Q: What does LAK on r²SCAN+rVV10 geometries give for 2H-MoTe2 (P63/mmc) with P on 2.08% of the Te sites (5.4×10²⁰ cm⁻³) (bulk layered crystal, periodic array of neutral dopants, at the undoped r2SCAN+rVV10 lattice, no spin-orbit coupling) (remark: not checked against measurements; its carriers are neither clearly free nor bound; the valence band edge is ill-defined)?
A: The theoretical mean height above the valence band edge of the minority-spin impurity band in the forbidden gap is 0.28 eV, the theoretical lower edge of the minority-spin impurity band in the gap relative to the VBM is 0.21 eV, the theoretical in-gap IB maximum, E_max − E_v (minority spin) is 0.36 eV, the occupancy of the minority-spin in-gap impurity band is 2 %, the P-projected weight of the in-gap impurity band (minority spin) is 15 % and the total projected weight on P's neighbors of the in-gap impurity states in the minority spin channel is 20 %.